{"compound": "Al3Ga5As2Sb6", "space_group": "No. 6", "system": "germanium atom occupying an arsenic lattice site (Ge_As) (next to 2 Al and 2 Ga), 1/4 substitution", "method": "HSE06 hybrid DFT", "substitutional energy [eV]": 1.44}
{"compound": "Ga4NiPd2Ca(10-10) slab", "space_group": "No. 166", "system": "3.6 Å thick", "method": "HISS", "density of electronic states g(E) within roughly 0.2 eV on either side of the Fermi level [states/eV per atom]": 0.478}
{"compound": "CaOBr", "space_group": "C2/m", "system": "sheet, 2 layers", "method": "mBEEF", "CBM depth below vacuum [eV]": 4.18}
{"compound": "ScY4Se7", "space_group": "No. 8", "system": "neutral vacancy on the yttrium sublattice (V_Y) (site 2 of 4), 36-atom simulation cell", "method": "DFT (PBEsol)", "density of electronic states g(E) within roughly 0.4 eV on either side of the Fermi level [states/eV per atom]": 0.025}
{"compound": "IrNb2S6", "space_group": "No. 12", "system": "sheet, 2 layers thick", "method": "rMS-RPBEl", "remark": "doubtful", "work function Φ [eV]": 4.84}
{"compound": "2H-NbSe2", "space_group": "No. 194", "system": "neutral vacancy on the niobium sublattice (V_Nb), supercell size: 24 atoms, chemical potential limit: Se-rich", "method": "DFT-LDA", "remark": "doubtful: it includes the strain energy of another functional's geometry", "E_f [eV]": 1.89}
{"compound": "HNiOCl(11-20) slab", "space_group": "No. 186", "system": "8.3 Å thick", "method": "HSE06 hybrid DFT", "calculated bandgap [eV]": 4.07}
{"compound": "Bi2Mg6N", "space_group": "No. 225", "system": "neutral antisite magnesium on the bismuth sublattice (Mg_Bi), 36-atom simulation cell", "method": "WC", "density of electronic states g(E) within roughly 0.4 eV on either side of the Fermi level [states/eV per atom]": 0.216}
{"compound": "Ir5Fe4V4(100) slab", "space_group": "No. 87", "system": "4.7 Å thick", "method": "DFT (PBEsol)", "remark": "doubtful", "work function Φ [eV]": 4.53}
{"compound": "Ta4GeS7", "space_group": "Cm", "system": "close pair", "method": "SevenNet-l3i5 (machine-learned potential)", "remark": "doubtful: it includes the strain energy of another functional's geometry", "E_int of the pair (< 0 for attraction) [eV]": -0.251}
{"compound": "AuSn", "space_group": "Pnma", "system": "(100) surface, 17.3 Å film", "method": "r2SCAN meta-GGA", "work function Φ [eV]": 4.35}
{"compound": "Y5ScAl4", "space_group": "P4/mmm", "method": "HSE12", "calculated bandgap [eV]": 0.00}
{"compound": "Zn7CdS7Se", "space_group": "No. 6", "system": "neutral vacancy on the sulfur sublattice (V_S) (site 7 of 7), 32-atom simulation cell", "method": "r2SCAN+rVV10", "calculated largest gap near E_F [eV]": 1.519, "calculated energy of the lowest unoccupied state relative to the highest occupied state [eV]": 1.519}
{"compound": "Ca4Zr3TaN8", "space_group": "R-3m", "method": "DFT-LDA", "density of electronic states g(E) within roughly 0.4 eV on either side of the Fermi level [states/eV per atom]": 0.131}
{"compound": "CoSnGe(110) slab", "space_group": "No. 216", "system": "14.5 Å thick", "method": "DFT-LDA", "calculated bandgap [eV]": 0.00}
{"compound": "Ru2ZnCa7O12", "space_group": "No. 155", "method": "DFT (PBEsol)", "magnetic moment per atom [μB per atom]": 0.18}